Q: What does DD-PBE0 on HSE06 geometries give for the hafnium-silicon pair (Hf_Al–Si_Al) in α-Al2O3 (space group R-3c) (charge +1, spin 1/2, about C3 symmetry, nucleus: Si with 3 O at 1.68 Å, part of the defect and with the most spin) (remark: this charge is never the stable one; the isotropic part lacks core polarization)?
A: The ²⁹Si isotropic hyperfine coupling constant is -1354 MHz and the ²⁹Si dipolar hyperfine coupling T (A∥ = a_iso + 2T) is -50.0 MHz.

Task: estimate the LAK on r2SCAN geometries result for an O atom (bonded to 4 Zn; 3.24 Å from the defect) at an O vacancy holding one H (charge +1; as H on metal; the missing O was bonded to 1 In and 3 Zn; nearest metals In at 1.8 Å, Zn at 2.1 Å, Zn at 2.3 Å, Zn at 3.1 Å and Zn at 3.3 Å) in amorphous InZnO_x (In/Zn = 1/1) (remark: such values missed their lab check; a learned potential made the glass; includes a lasting rearrangement of the glass).
Answer: ¹⁷O NMR quadrupolar coupling parameter C_Q 2.09 MHz

Task: estimate the HSE06 ΔSCF on r2SCAN+rVV10 geometries result for a surface Ga atom (bonded to 3 N, and to 2 F of the adsorbate; 1.8 Å below the adsorbate-free surface's top heavy atom) beside reacted MoF6 (turned into F6MoO (with O from the slab, on Ga)) on GaN(0001) with OH (θ = 3/4) and H2O (θ = 1/4) coadsorbed on separate top-layer Ga atoms (coverage 0.95 per nm²) (remark: its lab check passed, but had no case like this; the slab has an unscreened polarization field; the surface is metastable, as it has a lower form; the slab's own field lowers the top's lines by roughly 0.2 eV against the substrate's; other products may be lower).
Answer: EB(Ga 2p3/2) − EB(substrate Ga 2p3/2) 0.51 eV

Task: estimate the DFT-HSE06 result for an antimony dopant on a zirconium site in m-ZrO2 (net spin 1 μB at charge 0 and 0 μB at charge -1) (remark: one charge is never the lowest (negative U)).
Answer: E(1−/0) - E_VBM 2.79 eV and E_CBM - E(1−/0) 2.50 eV

Q: What does PBEsol on r2SCAN geometries give for V substituted at the Ru position in non-crystalline Ru50Zr50 (mean over sites) (remark: not checked against measurements; a learned potential made the glass)?
A: The substitution energy with bulk V and bulk Ru as reference states is 0.87 eV.

Task: estimate the HSE06 on r2SCAN geometries result for an O atom (bonded to 3 Ga; 3.74 Å from the defect) at interstitial H (charge +1; as a hydroxyl; nearest metals Ga at 2.3 Å, Ga at 2.4 Å, Ga at 2.6 Å, Zn at 2.6 Å and Zn at 3.0 Å) in amorphous GaZnO_x (Ga/Zn = 2/1) (remark: such values missed their lab check; a learned potential made the glass).
Answer: ¹⁷O NMR quadrupolar coupling parameter C_Q 6.20 MHz

Q: What does DD-r2SCAN give for Al on Si's site next to B on Si's site in Si2N2O (space group Cmc21) (in its lowest form at each charge) (remark: the supercell may bias an open shell's anisotropy; not checked against measurements)?
A: The minimum eigenvalue of the elastic dipole tensor P(q = +1), electron chemical potential at the VBM (positive for a defect that expands the host) is -8.9 eV, the elastic dipole P_mid (intermediate eigenvalue, positive for outward expansion of the crystal), charge +1, EF = VBM is -4.7 eV and the highest principal component of the elastic dipole tensor, P_max (charge state +1, Fermi level at the valence band maximum, positive for expansion of the host) is 0.7 eV.

Q: What does DFT-PBEsol give for the band of the antisymmetric stretch of H bonded to two Si (one mode per cell) at the reacting site after the step H* + H* → H2(g) (with both atoms from the first of two neighbouring top atoms that aren't dimerised (SiH-H and SiH-H); each site atom also has an outer H) on H-covered Ge(001)-2×1, with its top layer of Si (2.6 nm² cell) (remark: not checked against measurements; the product may have lower forms)?
A: The IR intensity per cell from the dynamic dipole normal to the surface is 2.1 km/mol.

Q: What does DFT-HSE06 give for near-interfacial O_i defect in an a-SiO2/a-InGaZnO4 stack (3.7 Å into the amorphous InGaZnO4 from interface 1, bonded to 1 O at charge +2, bonded to 2 Ga + 1 In at charge -2) (remark: one site in one model; a metastable level; the glass itself may hold the carrier; includes a wider rearrangement of the stack; not converged with the cell's size; its depth differs with its charge; this method missed its lab check)?
A: The thermodynamic transition level ε(+2/+1) relative to the valence band maximum of amorphous InGaZnO4 is 2.11 eV, the (+2/+1) charge transition level below the CBM of amorphous InGaZnO4 is 0.51 eV, the thermodynamic transition level ε(+2/+1) relative to the valence band maximum of amorphous SiO2 is 2.49 eV, the (+2/+1) charge transition level below the CBM of amorphous SiO2 is 4.99 eV, the thermodynamic transition level ε(-1/-2) relative to the valence band maximum of amorphous InGaZnO4 is 1.69 eV and the (-1/-2) charge transition level below the CBM of amorphous InGaZnO4 is 0.94 eV.

Task: estimate the r2SCAN on HSE06 geometries result for the aluminum-lanthanum pair (Al_Hf–La_Hf) in monoclinic HfO2 (space group P21/c) (charge -1, spin 1/2, about C1 symmetry, nucleus: Hf with 7 O at 2.02 to 2.32 Å, 2.13 Å from the atom with the most spin) (remark: this charge is never the stable one; the isotropic part lacks core polarization).
Answer: Hf-177 isotropic HFCC -21.0 MHz and dipolar ¹⁷⁷Hf hyperfine coupling constant T (A∥ = a_iso + 2T) -0.68 MHz

Task: estimate the LC-ωPBE result for a Si dangling bond (backed by two Si and one Ge, a centre of the Pb family) near the interface of SiO2 on Si0.5Ge0.5(001) strained to Si (0.9 Å into the Si0.5Ge0.5 from interface 1, total charge 0, reaction: Si• + HCl → Si-Cl + H) (remark: one path at one site in one model; the released atom ends up bonded, not free; not checked against measurements).
Answer: energy of the initial state with respect to the neutral dangling bond plus free HCl 0.56 eV

Task: estimate the PBEsol ΔSCF on r2SCAN geometries result for the germanium-germanium pair (Ge_Y–Ge_Y) in bixbyite Y2O3 (charge 0, on the Y site with 6 O at 2.25 to 2.33 Å and the Y site with 6 O at 2.28 Å, atom: Ge with 4 O at 1.77 to 1.82 Å, part of the defect) (remark: such values missed their lab check).
Answer: Ge 2p XPS chemical shift vs. Ge on the Y site (q = +1) -0.38 eV